| crystal | space group | system | functional | remark | result | lab value |
|---|---|---|---|---|---|---|
| Y2SeO6 | I-42m | constrained to the Y2SO6 lattice | HSE12s | - | calculated min. direct gap 6.522 eV | - |
| Ga2Se2Te | I41md | (001) biaxial strain, ε = -0.75% | PBEsol+D3 | doubtful: the result may owe much to the strain of another method's geometry | calculated min. direct gap 1.674 eV | - |
| MgV2O2F8 | C2/m | (001) biaxial strain, ε = -1% | HSE06+D3 | - | calculated min. direct gap 5.487 eV; E_strain 1.063 meV atom⁻¹; ⟨σ_∥⟩ (tension positive) -0.846 GPa | - |
| GeSiCSn | I212121 | -1% uniaxial strain along [010] | r²SCAN | - | calculated min. direct gap 1.021 eV | - |
| BeCd5S4Te2 | P3m1 | - | HSEsol | - | calculated min. direct gap 0.549 eV | - |
| GaAl4B3N8 | P3m1 | - | evGW@r²SCAN | - | calculated min. direct gap 3.249 eV | - |
| Ba4HgPb2 | R-3m | on the lattice of Sr4HgPb2 | LDA | - | calculated min. direct gap 0.469 eV | - |
| LiGaO2 | R-3m | - | HSE06 | - | calculated min. direct gap 4.594 eV | LiGaO2 (Pna21): band gap 5.2 eV |
| Ca2HgO3 | Immm | - | M08-SO | - | calculated min. direct gap 5.094 eV | - |
| octafluoronaphthalene (C10F8) | - | - | HSE06+D3(BJ) | - | calculated min. direct gap 4.069 eV | - |
| Pb2HgS2Te | Cm | - | HSE06 | - | calculated min. direct gap 1.432 eV | - |
| Zr2SnSSe5 | Cm | (001) plane strained biaxially by +1.6%, remaining dimensions unchanged | BEEF-vdW | - | calculated min. direct gap 0.619 eV | - |
| Sr3In2O6 | I4/mmm | (001) biaxial strain, ε = +1.5% | DD-PBE0 | - | calculated min. direct gap 3.230 eV | - |
| hcp Ar | P63/mmc | - | HSE06+D3 | - | calculated min. direct gap 10.20 eV | Ar (fcc, Fm-3m): band gap 14.19 eV |
| Cs2UO4 | Cmmm | [100] axis strained uniaxially by +2% | SG4 | - | calculated min. direct gap 2.087 eV | - |
| AlBN2 | P-4m2 | (110) biaxial strain, ε = +1.5% | HSE06@PBE | - | calculated min. direct gap 4.482 eV | - |